With r2SCAN meta-GGA, we obtain for SrLaFe9Pt3InSb36 (P3, no. 143) a density of 8.23 g/cm³, an energy above competing phases of 34 meV/atom and a cohesive energy of 3.30 eV/atom.
With r2SCAN meta-GGA, we obtain for CaAgO2 (Cmce, no. 64) a density of 5.57 g/cm³, an energy above competing phases of -11 meV/atom and a cohesive energy of 4.39 eV/atom.
Calculations on Pt2SnS6 (P-31m) with r²SCAN+rVV10 yield a density of 6.15 g/cm³, an energy above competing phases of -5 meV/atom and a cohesive energy of 4.29 eV/atom.
With r2SCAN meta-GGA, we obtain for Li3B2C6 (P6/mmm, no. 191) a density of 2.25 g/cm³, an energy above competing phases of 14 meV/atom, a cohesive energy of 5.96 eV/atom and a states at Fermi level of 0.10 per eV per atom.
Calculations on RbGeI3 (R3m, no. 160) with r²SCAN+rVV10 yield a density of 2.65 g/cm³, an energy above competing phases of 166 meV/atom and a cohesive energy of 2.57 eV/atom.
With r2SCAN meta-GGA, we obtain for Pt2AlSi3 (P-4m2, no. 115) a density of 8.66 g/cm³, an energy above competing phases of -5 meV/atom, a cohesive energy of 5.47 eV/atom and a states at Fermi level of 0.18 per eV per atom.
With r2SCAN meta-GGA, we obtain for La2MgO4 (Cmce, no. 64) a density of 6.32 g/cm³, an energy above competing phases of 35 meV/atom and a cohesive energy of 6.44 eV/atom.
With r2SCAN meta-GGA, we obtain for Hf4N (Pm-3m, no. 221) a density of 13.32 g/cm³, an energy above competing phases of 82 meV/atom, a cohesive energy of 6.81 eV/atom and a states at Fermi level of 0.86 per eV per atom.